Computed values

Within r2SCAN+U, the manganese molybdenum oxide Mn2MoO4 [#12] is found to have a magnetic moment of 0.29 μB per atom.
the thallium hafnium fluoride Tl2HfF6 [#164] was studied in r2SCAN0, where its magnetic moment equals 0.00 μB per atom.
Within r2SCAN+rVV10, Ca2P2Se6 [#148] is found to have a magnetic moment of 0.00 μB per atom.
the gadolinium gallium germanide Gd2Ga3Ge [#187] was studied in DFT (r2SCAN), where its magnetic moment equals 0.00 μB per atom.
the zirconium beryllium boride ZrBeB4 [#65] was studied in DFT (r2SCAN), where its magnetic moment equals 0.00 μB per atom.
alpha-BaZn2As2 [Pnma] was studied in HSEsol, where its magnetic moment equals 0.00 μB per atom.
A15 Nb3Sb was studied in DFT (PBE), where its magnetic moment equals 0.00 μB per atom.
the mercury gallium chloride HgGaCl4 [#2] was studied in rev-vdW-DF2, where its magnetic moment equals 0.00 μB per atom.
intermetallic OsIn3 [#136] was studied in DFT (PBE), where its magnetic moment equals 0.00 μB per atom.
Within r2SCAN+rVV10, KTaF6 [P42/mcm] is found to have a magnetic moment of 0.00 μB per atom.
Within DFT (r2SCAN), Sm3AuO6 [P-1] (remark: 4f moments left out) is found to have a magnetic moment of 0.00 μB per atom.
the barium zinc gallium silicide Ba6Zn5Ga5Si2 [#187] was studied in DFT (r2SCAN), where its magnetic moment equals 0.03 μB per atom.